Calculated properties

According to r2SCAN meta-GGA, dissolved Ru in Al3Sc (Pm-3m) (rich limits set by the pure elements or spontaneous vacancies, ignoring other compounds) (remark: this method missed its lab check) has an equilibrium activation energy for diffusion by the Al vacancy mechanism, relative to its most stable site (Al-rich limit) of 3.56 eV and an equilibrium activation energy Q for diffusion via Al vacancies in the Sc-rich limit, measured from its lowest-energy site of 2.91 eV.